Calculated properties

[DFT (PBEsol)] MgPt4AgSb [P4/mmm, No. 123] (remark: without LO-TO splitting): highest phonon wavenumber at q = 0 (without LO–TO splitting) = 269 cm-1
[SevenNet-l3i5+D3(BJ) (machine-learned potential)] BeS [P-3m1, No. 164] (remark: without LO-TO splitting): highest phonon wavenumber at q = 0 (without LO–TO splitting) = 609 cm-1